Calculated properties

With HSE06, we obtain for a (100)-oriented surface of HfTaSi (#129) (7.6 Å thick layer) a calculated band gap of 0.00 eV. With r²SCAN, we obtain for a (100)-oriented surface of Hg4ZnS5 (#119) (4.1 Å thick layer) a calculated smallest direct gap of 1.571 eV.